r²SCAN run on ZnWN2 [P63mc], temperature: 300 (remark: without scattering by electrons) finished: lattice contribution to the thermal conductivity at 300 K, maximized over direction (Boltzmann equation, r2SCAN functional) = 31.84 W m⁻¹ K⁻¹, isotropic average of the lattice thermal conductivity tensor at 300 K without isotopic disorder (phonon Boltzmann equation, r2SCAN meta-GGA) = 26.28 W m⁻¹ K⁻¹, a-axis lattice thermal conductivity at 300 K (r2SCAN, phonon BTE) = 31.84 W m⁻¹ K⁻¹, κL along b at 300 K (r2SCAN, phonon BTE) = 31.84 W m⁻¹ K⁻¹, lattice thermal conductivity along [001] at 300 K obtained by solving the BTE with r2SCAN force constants = 12.08 W m⁻¹ K⁻¹